Calculated properties

Q: What does r²SCAN give for ScPtSn [P-62m]?
A: The shear modulus is 51.6 GPa, the Young's modulus is 137 GPa, the Poisson ratio is 0.32, the density is 10.2 g/cm³, the hydrostatic bulk modulus is 126 GPa and the universal anisotropy index is 1.3.

Task: estimate the r²SCAN result for Ta₃Nb₂Pt [P4/mmm].
Answer: shear modulus 55.8 GPa, Young's modulus 154 GPa, Poisson ratio 0.38, density 14.6 g/cm³, hydrostatic bulk modulus 214 GPa and universal anisotropy index 0.19

Q: What does r²SCAN give for half-Heusler ScNiSb [F-43m]?
A: The shear modulus is 74.3 GPa, the Young's modulus is 183 GPa, the Poisson ratio is 0.23, the density is 6.67 g/cm³, the hydrostatic bulk modulus is 113 GPa and the universal anisotropy index is 0.01.

Task: estimate the r²SCAN result for TaNbC [Pnma].
Answer: shear modulus 141 GPa, Young's modulus 358 GPa, Poisson ratio 0.27, density 11.4 g/cm³, hydrostatic bulk modulus 255 GPa and universal anisotropy index 0.20

Q: What does r²SCAN give for Y2Pt4P3 [I-4m2]?
A: The shear modulus is 36.5 GPa, the Young's modulus is 102 GPa, the Poisson ratio is 0.39, the density is 11 g/cm³, the hydrostatic bulk modulus is 160 GPa and the universal anisotropy index is 1.6.

Q: What does r2SCAN+rVV10 give for rock salt lead selenide?
A: The shear modulus is 30.6 GPa, the Young's modulus is 77.2 GPa, the Poisson ratio is 0.26, the density is 8.21 g/cm³, the hydrostatic bulk modulus is 54.4 GPa and the universal anisotropy index is 2.1.
Measurements on it find a shear modulus of 25.3 GPa (rock salt, ultrasonic sound velocity), a Young's modulus of 65.2 GPa (300 K, from measured sound speeds, ultrasonic pulse-echo), a Poisson's ratio of 0.29 (rock salt, ultrasonic sound velocity), a density of 8.15 g/cm³ (cubic) and a bulk modulus of 47.7 GPa (cubic, from single-crystal elastic constants).

Q: What does r²SCAN give for Sr₈Rh₃TaO₁₆ [I-4]?
A: The shear modulus is 62.0 GPa, the Young's modulus is 162 GPa, the Poisson ratio is 0.30, the density is 6.17 g/cm³, the hydrostatic bulk modulus is 137 GPa and the universal anisotropy index is 0.32.

Q: What does r2SCAN+rVV10 give for Sc₄Bi₃Se [Cmmm]?
A: The shear modulus is 41.8 GPa, the Young's modulus is 105 GPa, the Poisson ratio is 0.25, the density is 7.32 g/cm³, the hydrostatic bulk modulus is 70.0 GPa and the universal anisotropy index is 0.86.